Calculated properties

Crystal, System, Functional, Remark, "Intrinsic activation energy of the surface step, from the adsorbed reactant [eV]"
reaction Rh(MeCp)(chd)* → Rh(cyclo[CH2CHCHCHCHCH])(MeCp)* + H* on Rh(211) precovered with 1.7 (MeCp) per nm², "1.78 nm² cell, chd: 1,3-cyclohexadiene", r2SCAN+rVV10//rev-vdW-DF2, "the same calculation in rev-vdW-DF2 missed its lab check on clean surfaces' barriers; an adsorbed state may be short-lived; the layer has a lower arrangement that the search missed; the barrier may be too high, as the path starts above the reactants' lowest state; the saddle has no imaginary mode on a rigid slab; DFT didn't follow the whole path; the slab's lower magnetic state isn't used", 0.94